First-principles data

Within r2SCAN+rVV10, the etch step *HfCl + HCl(g) → *HfCl-Cl + H (on 1 O) (HCl splitting its H-Cl bond; once the site has reacted with 1 HCl) on unmodified (001) face of monoclinic-phase HfO2 (1.06 nm² cell) (remark: the surface is metastable, as it has a lower form) is found to have a length of the new Hf-Cl bond in the product of 2.54 Å.